Calculated properties

HSE12s run on (101̄1) trigonal Nb₁₀Ge₇ surface (space group P3̄1m, #162), d_slab = 8.4 Å finished: DOS near E_F (about ±0.2 eV) = 0.372 states/eV per atom
PET-OMAD-S (machine-learned potential) run on tetragonal ZnY₅ (space group P4/mmm, #123) finished: B_0 = 41 GPa
rMS-RPBEl run on (010) monoclinic BiIn₄ surface (space group C2/m, #12), d_slab = 7.0 Å (remark: doubtful) finished: vacuum work function = 3.87 eV
PET-MAD-S 1.6 (machine-learned potential) run on monoclinic SnSiGe₂ (space group Pm, #6), Ge_{Sn}⁰ center (next to 3 Ge and 1 Sn), 32-atom supercell, referenced to the pure elements finished: E_form = -0.11 eV